peracetic acid oxidation of the Ge–Ge bond of the Ge model cluster Ge(GeH₃)(OH)₂–GeH₃ in water, 3 further explicit waters, etchant at 1 mol/L, multistep oxidation by ωB97M-V/C-PCM//B3LYP-D4 (remark: this method missed its lab check; the change with temperature is unreliable; ωB97M-V's barriers for Ge and SiGe are far above those from measured etch rates) -> per-bond log10 TST rate (rate in s⁻¹) for 1 M etchant at T = 80 °C -6.9
the reaction (Cp)* + O* → cyclo[CCHCHCHCH]* + OH* on Rh(211) by harmonic transition-state theory on RPBE//rev-vdW-DF2 -> log10 of the forward rate constant in site⁻¹ s⁻¹ at 200 °C and unit coverages -2.4, log10 of the forward rate constant in site⁻¹ s⁻¹ at 300 °C and unit coverages 0.2, log10 of the forward rate constant in site⁻¹ s⁻¹ at 400 °C and unit coverages 2.1, log10 of the site-normalized backward rate constant in s⁻¹ at unit coverages, 300 °C 3.1
monoclinic HfO₂(010) sandwiched between TiN(001) electrodes, O atom (bonded to 2 Hf at 1.97 to 2.01 Å with an angle of 140°; 4.3 Å into the monoclinic HfO2(010) from the electrode's outer plane) in a stack by r²SCAN ΔSCF (remark: atoms' shifts narrowly missed their lab check; one small model of the interface; the stack has a lower, rebuilt form; the shift's zero is unsure by a few tenths of an eV) -> O 1s XPS chemical shift referenced to the average binding energy of sites 3 to 5.5 Å from the metal in monoclinic HfO₂(010) -0.40 eV
Ga₂O₃ with an amorphous structure, O atom (neighbours Ga at 1.84 Å (which has 4 O), Ga at 1.84 Å (4 O), Ga at 2.00 Å (5 O)), defect-free, quenched sample 4 by HSE06 ΔSCF on r²SCAN geometries (remark: not checked against measurements; a learned potential made the glass) -> core-electron binding energy shift ΔCEBE of O 1s from the O mean in the defect-free film 0.14 eV
the aqueous equilibrium [VOF3(OH)(H2O)]⁻ + HF ⇌ [VOF4(H2O)]⁻ + H2O by PBE0-D3(BJ)/SMD//B3LYP-D4 with 12 explicit outer waters (remark: not checked against measurements, and ωB97M-V/SMD's mean absolute error on binding constants is 1.8 log units) -> logarithm of the equilibrium constant (log_10 K) at 25 °C 3.5
the gas-phase dissociative ionization e⁻ + IrCp(CO)(NH3) → IrCp(CO)⁺ + NH3 + 2 e⁻ by B2GP-PLYP-D3(BJ)//ωB97X-D3(BJ) (remark: not checked against measurements) -> thermochemical reaction threshold ΔE(0 K) 8.62 eV
the reaction CHCHCHCH(C)O* → CHCCHCH(C)O* + H* on Mo(111) by harmonic transition-state theory on rev-vdW-DF2 (remark: this method missed its lab check on barriers) -> log10 k_fwd (s⁻¹) at 200 °C 5.8, log10 k_fwd (s⁻¹) at 300 °C 7.1, log10 k_fwd (s⁻¹) at 400 °C 8.1, log10 of the site-normalized backward rate constant in s⁻¹ at unit coverages, 300 °C 5.8
gas-phase formation of SiHCl₂CH₂CH₃ and Zn(C₂H₅)Cl from SiHCl₃ and Zn(C₂H₅)₂ via ligand exchange by transition-state theory with Eckart tunneling on PBE0-D3(BJ)//ωB97X-D3(BJ) (remark: not checked against measurements) -> log₁₀ of the rate coefficient in cm³ molecule⁻¹ s⁻¹ at 100 °C in the high-pressure limit -24.4, log₁₀ of the rate coefficient in cm³ molecule⁻¹ s⁻¹ at 200 °C in the high-pressure limit -22.6, log₁₀ of the rate coefficient in cm³ molecule⁻¹ s⁻¹ at 300 °C in the high-pressure limit -21.3, log₁₀ of the rate coefficient in cm³ molecule⁻¹ s⁻¹ at 400 °C in the high-pressure limit -20.4
Na on Cu's site in amorphous Cu50Ta50, mean over sites by r2SCAN (remark: not checked against measurements; a learned potential made the glass; only 2 sites gave a value) -> substitution energy relative to bulk Na and bulk Cu 2.64 eV
amorphous-phase SiO₂, reaction Si-O + CH3OH → Si-OCH3 + H-O of one molecule with one Si-O bond, at one 1.62 Å bond picked as typical, with the attacked Si bonded to 4 O, and the leaving O to 2 Si at an angle of 142° to the bond by rev-vdW-DF2 on r²SCAN+rVV10 geometries (remark: not checked against measurements; a learned potential made the glass) -> E(pre-reaction complex) − E(empty glass) − E(free molecule) -0.43 eV
ligand-exchange equilibrium [TaO(OH)₃(H₂O)₂] + NH₂OH ⇌ [Ta(NH₂O)(OH)₄(H₂O)] + H₂O in water, ligand, in any protonation state: hydroxylamine by DLPNO-CCSD(T)/CBS//B3LYP-D4 plus ωB97M-V/SMD solvation with no outer waters (remark: not checked against measurements, and ωB97M-V/SMD's mean absolute error on binding constants is 8.1 log units) -> logarithm of the equilibrium constant (log_10 K) at 25 °C 2.5
CoSi₂ (space group Fm3̄m, no. 225), vacancy-assisted Al migration, on Si's site, paired with a vacancy of Si by optB86b-vdW on r²SCAN geometries (remark: not checked against measurements; a structure wasn't relaxed in its final electronic state) -> E_b(solute–vacancy), with E_b > 0 for attraction 0.11 eV
pristine W(110), MoCl5 adsorbed on a full inhibitor layer of iodoethane (bound by EtI → C2H4* + I* + ½ H2; 2.7 per nm²), 1.48 nm² cell, gas at 10 Pa by transition-state theory on rev-vdW-DF2//r²SCAN+rVV10 (remark: not checked against measurements; it binds more strongly between the inhibitors; the adsorbed precursor is ionized, so this holds only at about one per cell; with estimated vibrations) -> log10 θ_eq of the intact molecule at 400 °C, neglecting reactions -3.6
gaseous HfCl2(OEt)⁺, singlet, cation of: dichloro(ethoxo)hafnium by ωB97X-D3(BJ) -> r(Hf-Cl) (center to ligand) 2.280 Å, Hf–O distance 1.830 Å, Cl–Hf–Cl angle 112 °, Cl–Hf–O valence angle 110 °
a-In-Ga-O (cation ratio In:Ga = 1:5), O atom (bonded to 1 In and 2 Ga; to 2 In and 2 Ga without the defect; 2.45 Å from the defect) at an O vacancy (charge +2; the missing O was bonded to 1 In and 3 Ga; nearest metals In at 2.0 Å, Ga at 2.2 Å, Ga at 2.4 Å, Ga at 2.8 Å and Ga at 3.3 Å) by r2SCAN (remark: such values missed their lab check; a learned potential made the glass; includes a lasting rearrangement of the glass) -> ¹⁷O QCC (C_Q) 4.25 MHz, η_Q 0.86
bare RuAl(110) surface, intact adsorbed OH, coverage 1.00 per nm² by r²SCAN on r²SCAN+rVV10 geometries -> Φ (with adsorbate) 4.36 eV
bare C54-TiSi2(001), reaction Ru(acac)2(CO)2 → Ru(acac)(CO)2* + acac* (with further changes of bonds; Ru(acac)2(CO)2 = bis(acetylacetonato)dicarbonylruthenium), 1.57 nm² cell, gas at 10 Pa by transition-state theory on optB88-vdW//r²SCAN+rVV10 (remark: r2SCAN+rVV10 missed its lab check on sticking probabilities; a higher saddle may lie on the way; a lower, reacted state exists; crowded by its periodic images; its electronic state is in doubt; other bonds change too; the slab has a lower form) -> decadic logarithm of the reverse reaction rate constant, k in s⁻¹, at 250 °C 4.5
a-Ga-Zn-O (cation ratio Ga:Zn = 2:1), O atom (bonded to 3 Ga at 1.85 to 2.20 Å), defect-free, quenched sample 2 by r2SCAN (remark: such values missed their lab check; a learned potential made the glass) -> ¹⁷O QCC (C_Q) 4.64 MHz, η_Q 0.55
amorphous HfO2 with 6.7 OH per nm², (cyclopentadienyl)tris(dimethylamido)hafnium adsorbed on a full inhibitor layer of 3-hexyne (bound by hexyne + H* → C6H11*; 2.5 per nm²), less one molecule per cell,, 1.19 nm² cell by optB88-vdW//r²SCAN+rVV10 (remark: not checked against measurements; one patch of a glass that a learned potential made) -> molecular adsorption energy (negative if bound) -1.40 eV
porous OSG low-k dielectric (SiCOH) with Si:CH3 = 3:2 (represented by Si₂₇C₁₈O₄₅H₅₄), one N2 molecule, at one cell's lowest site, centred 2.96 Å from the nearest atom of the undisturbed glass, closest contact N to H 2.82 Å by r²SCAN on r²SCAN+rVV10 geometries (remark: not checked against measurements; the glass is a bond-switching model) -> gas insertion energy E_ins (w.r.t. the free gas, negative for binding) -0.06 eV
amorphous In-Ga-Zn oxide (In:Ga:Zn = 3:1:1), In atom (with a share of the trapped electrons; neighbours O at 2.16, 2.19, 2.29 and 2.33 Å; nearest metal In at 2.81 Å; 3.61 Å from the defect) at interstitial H (charge -1; as a hydroxyl; nearest metals In at 2.5 Å, Zn at 2.7 Å, In at 2.7 Å, In at 2.8 Å and In at 3.1 Å) by HSE06 ΔSCF on r²SCAN geometries (remark: not checked against measurements; a learned potential made the glass; it may ionize in a larger cell; metals trap two of the electrons, and in HSE06 such forms are almost never as stable as charge +1; includes a lasting rearrangement of the glass; without the cell's charged background, about 0.2 eV higher per unit of positive charge) -> core-electron binding energy shift ΔCEBE of In 3d from the In mean in the defect-free film -0.56 eV
Si(100)-(2×1) with the dangling bond of every dimer atom saturated by one Cl, surface Si atom (bonded to 3 Si, and to C of the adsorbate; 1.8 Å below the adsorbate-free surface's top heavy atom) beside intact adsorbed 1,3-dimethylimidazol-2-ylidene, coverage 0.85 per nm² by PBEsol ΔSCF on r²SCAN+rVV10 geometries (remark: a bond of the surface opens) -> BE(Si 2p3/2) relative to E_vac of the surface prior to adsorption (single-line experimental calibration) 105.62 eV, E_B(Si 2p3/2) − E_B(substrate Si 2p3/2) 0.61 eV
breakdown of RuCl₂(CO)₃* into RuCl₂(CO)₂* and CO* on an Ru(0001) surface carrying a preadsorbed H layer of 9.8 atoms per nm², 1.02 nm² cell by r²SCAN+rVV10//rev-vdW-DF2 (remark: the same calculation in rev-vdW-DF2 missed its lab check on clean surfaces' barriers) -> activation energy (E_a) relative to the adsorbed reactant state 0.11 eV, E_TS relative to the gas-phase reactant -4.00 eV, change in transition-state energy from the clean surface, with both energies relative to the gas 1.22 eV
a Si dangling bond (backed by three Si) near the interface of ZrO2/SiO2 on Si(001), 0.6 Å into the Si from interface 1, the upper (001) face of Si against SiO2 by HSE06 (remark: one site in one model; this method failed its lab check) -> vertical charge transition level above the Si VBM (charge +1 → 0) 0.33 eV, ionic relaxation energy in charge state 0 after a vertical transition from charge state +1 0.33 eV, offset ΔQ of the potential energy minima in the configuration coordinate diagram, +1/0 3.2 amu^½ Å
initially bare Pt(110), after adsorbing 4.6 Cl per nm², 0.87 nm² cell by r²SCAN+rVV10 (remark: from a provisional projection; its electronic state is in doubt; r2SCAN+rVV10's magnetism here may be an artefact) -> mean ICOHP per Cl-Pt bond, added Cl with 2 Pt neighbors -2.34 eV, ICOBI bond index of the Cl–Pt bonds, averaged over added Cl with Pt coordination number 2 0.35
diamond-structure Si (Fd-3m) in which Te replaces 1.85% of the atoms (N_Te = 9.2×10²⁰ cm⁻³), periodic array of neutral dopants, at the undoped r2SCAN lattice by r2SCAN (remark: the same calculation in HSE06 missed its lab check) -> optical effective mass change with SOC relative to the value without SOC (undoped host, rigid bands, equal electron count) 0.0 %
the fcc Ir(111) / 4 atomic planes of rock-salt TiN(001) / fcc Ir(111) junction, listed from the bottom up, matched at 16:11:16 surface cells, strained by up to 2.4%, each crystal's close-packed rows turned from the last one's by 4° then 4°, the two leads aligned by r²SCAN + Landauer transport (remark: this method missed its lab check on sharp joins of pure metals; an idealized interface; a lower structure may exist) -> Sharvin-corrected specific resistance 2.62 fΩ m², mean reflection coefficient for electrons 83.3 %, Landauer–Büttiker conductance per unit area 0.3175 ×10¹⁵ S/m²
the gas-phase protolysis MnCp2 + N2H4 → Mn(NH2NH)Cp + CpH by ωB97M-V//ωB97X-D3(BJ) -> transmission coefficient κ (Eckart tunneling, highest TS, 100 °C) 1, transmission coefficient κ (Eckart tunneling, highest TS, 200 °C) 1, transmission coefficient κ (Eckart tunneling, highest TS, 300 °C) 1, transmission coefficient κ (Eckart tunneling, highest TS, 400 °C) 1
CH₂CHCH* → CHCHCH* + H* on Co(0001) by rev-vdW-DF2 -> C-H separation at the saddle point for the dissociating bond 1.65 Å, absolute value of the transition-state imaginary frequency, frozen slab 811 cm-1, net QTAIM charge on the adsorbate in the transition state -0.81 e, E_ZPE(TS) − E_ZPE(IS) -0.13 eV
vacancy-compensated Gd-doped Hf₀.₅Zr₀.₅O₂ (monoclinic, P21/c) with 12.5% Gd on cation sites and 3.12% vacancies on O sites, stress-free, one quasi-random Hf14Zr14Gd4O62 cell by HSE06 on r²SCAN+rVV10 geometries (remark: not checked against measurements; 4f levels left out) -> E_HOMO − E_HOMO(polar Pca2_1 phase), anion-aligned -0.02 eV, anion-aligned conduction band edge, with the polar Pca21 phase's conduction band edge as zero -0.10 eV
a-In-Zn-O (cation ratio In:Zn = 1:5), In atom (bonded to 5 O; 2.27 Å from the defect) at an O vacancy holding one H (charge -1; as H on metal; the missing O was bonded to 1 In and 3 Zn; nearest metals Zn at 1.8 Å, Zn at 2.2 Å, In at 2.3 Å, Zn at 2.5 Å and Zn at 3.1 Å) by HSE06 on r²SCAN geometries (remark: such values missed their lab check, which had only other elements; a learned potential made the glass; it may ionize in a larger cell; metals trap two of the electrons, and in HSE06 such forms are almost never as stable as charge +1) -> ¹¹⁵In NQCC (C_Q) 132 MHz
perovskite (SrTiO₃)_8 cell with 1 O missing and Sr occupying 1 of the Ti positions, lowest arrangement found, stress-free, space group P1, pseudocubic axes a ≤ b ≤ c by PBEsol (remark: not checked against measurements; omits the quantum motion that keeps real SrTiO3 non-polar; includes local shifts around the defects) -> average Ti polar off-centering along a 0.134 Å, b component of the average Ti polar displacement 0.096 Å, mean polar off-centring of titanium along the c axis 0.102 Å